Calculated properties

Formula	Space group	System	Theory	Remark	Result
chalcopyrite MgSiAs₂	-	O atom occupying an As lattice site (O_As), in the growth that favours it most	r²SCAN with HSE06 band edges	-	formation energy with Fermi level at valence band top (charge +1) 1.92 eV; formation energy with Fermi level at valence band top (charge 0) 2.29 eV; formation energy with Fermi level at valence band top (charge -1) 3.37 eV; formation energy with Fermi level at valence band top (charge -2) 5.86 eV
ZnTe	-	Ni diffusing interstitially, q=0	r2SCAN	this method missed its lab check	migration barrier (in all three dimensions) 0.40 eV
diamond cubic Si	Fd-3m	C on Si's site next to interstitial Cu	HSE06	the host may rearrange around C_Si–Cu_i(-1)	binding energy (positive if they attract) (Fermi level at the conduction band's bottom) 0.23 eV
CdPdF₆	R3̄	F vacancy (V_F)	r²SCAN with HSE06 band edges	-	transition level above valence band (+1/0) 1.56 eV; transition level below conduction band (+1/0) 2.52 eV; transition level above valence band (0/-1) 3.68 eV; transition level below conduction band (0/-1) 0.41 eV
Z-phase CrNbN(110) surface	-	terminated by CrNbN over CrNbN	r2SCAN	-	surface energy 1.93 J/m²
InP	-	K atom occupying an In lattice site (K_In)	DD-RSH-CAM	further charges may be stable	zero phonon line (hole capture at charge -1) 0.96 eV; relaxation energy (hole capture at charge -1) 0.87 eV; mean phonon energy (hole capture at charge -1) 10 meV; lower bound on the Huang Rhys factor (hole capture at charge -1) 87.7; classical barrier to nonradiative capture (hole capture at charge -1) 0.00 eV
monoclinic double perovskite Sr₂InNbO₆	-	N atom occupying an O lattice site (N_O), site 4e at 0.19 0.21 0.46	r²SCAN with HSE06 band edges	further charges may be stable	unpaired electrons (charge +3) 0.00; unpaired electrons (charge +2) 1; unpaired electrons (charge 0) 1; unpaired electrons (charge -1) 0.00
Ca₃MgTe₄(001) surface	P4/mmm	terminated by CaTe over CaTe and MgTe, from the bulk band edges	r²SCAN+rVV10	-	ionization potential 4.69 eV
RbHSO4	Pc	F on O's site, site 2a at 0.84 0.49 0.94	r²SCAN with HSE06 band edges	-	unpaired electrons (charge +1) 0.00; unpaired electrons (charge 0) 1; unpaired electrons (charge -1) 0.00
Fe(OH)Cl	P2₁/c	-	r²SCAN+U+rVV10	-	net moment 0.00 μB per atom
MgSO4·H2O	C2/c	N on O's site, site 8f at 0.2 0.48 0.85	r²SCAN with HSE06 band edges	further charges may be stable	zero phonon line (electron capture at charge 0) 5.09 eV; relaxation energy (electron capture at charge 0) 2.15 eV; mean phonon energy (electron capture at charge 0) 114 meV; lower bound on the Huang Rhys factor (electron capture at charge 0) 18.8; classical barrier to nonradiative capture (electron capture at charge 0) 1.01 eV; emission peak if radiative (electron capture at charge 0) 2.94 eV
PdSnS₄	C2/m	-	HSE06	-	calculated layer band gap 1.66 eV
corundum (Al₂O₃)	-	Zn atom occupying an Al lattice site (Zn_Al)	HSE06	further charges may be stable	transition level above valence band (+1/0) 0.58 eV; transition level below conduction band (+1/0) 7.51 eV; transition level above valence band (0/-1) 1.06 eV; transition level below conduction band (0/-1) 7.03 eV
Ti₂Ru₃As₂(011̄2) surface	R3m	terminated by Ru over 2 Ti, from the bulk band edges	HSE06	-	ionization potential 3.94 eV
zinc-blende GaP	F-43m	vacancy of P next to interstitial H	r2SCAN	v_P–H_i can rearrange into a lower defect	transition level above valence band (+2/0) 0.55 eV; transition level above valence band (0/-1) 1.29 eV
AlN	-	Be atom occupying an Al lattice site complexed with a Be atom occupying an Al lattice site (Be_Al–Be_Al)	PBE0	-	transition level above valence band (-1/-2) 2.27 eV